DFT results

ωB97X-D3(BJ) run on the gas-phase ligand exchange HfCl4 + In(CH3)3 → Hf(CH3)Cl3 + In(CH3)2Cl finished: Hf–Cl bond distance (reacting bond, first reactant) = 2.31 angstrom, first-reactant Mayer bond order for the Hf–Cl bond that undergoes reaction = 1.17, q_Hirshfeld(Hf) in the first reactant = 0.66 e, internuclear distance of the reacting In–C bond in the second reactant = 2.15 angstrom, Mayer bond order of the reacting In-C bond in the second reactant = 1.03, net atomic charge of In in the second reactant from Hirshfeld analysis = 0.60 e
ωB97X-D3(BJ) run on gas-phase protonolysis TS for HfCl4 + CH3CH(CH3)OH → Hf(CH3CH(CH3)O)Cl3 + HCl, singlet path finished: breaking Hf–Cl bond length = 2.77 angstrom, MBO(Hf–Cl) for the breaking bond = 0.39, breaking H–O bond length = 1.44 angstrom, MBO(H–O) for the breaking bond = 0.18, distance between the Hf and O atoms of the bond being made = 1.99 angstrom, Mayer bond order between the bond-forming Hf and O atoms = 0.87
ωB97X-D3(BJ) run on HfHCl3 + SiH4 → HfH2Cl2 + SiH3Cl (gas-phase ligand exchange) finished: Hf–Cl bond distance (reacting bond, first reactant) = 2.32 angstrom, first-reactant Mayer bond order for the Hf–Cl bond that undergoes reaction = 1.16, q_Hirshfeld(Hf) in the first reactant = 0.66 e, internuclear distance of the reacting Si–H bond in the second reactant = 1.48 angstrom, Mayer bond order of the reacting Si-H bond in the second reactant = 0.96, net atomic charge of Si in the second reactant from Hirshfeld analysis = 0.29 e
ωB97X-D3(BJ) run on the reactant complex of the gas-phase protolysis HfCl3F + HF → HfCl2F2 + HCl, singlet finished: interatomic distance R(Hf-Cl) for the bond cleaved during the reaction = 2.39 angstrom, Hf–Cl Mayer BO (bond cleaved in the reaction) = 0.95, interatomic distance R(H-F) for the bond cleaved during the reaction = 0.95 angstrom, H–F Mayer BO (bond cleaved in the reaction) = 0.89, Hf–F separation for the bond created by the reaction = 2.45 angstrom, MBO(Hf–F) for the bond formed during the reaction = 0.22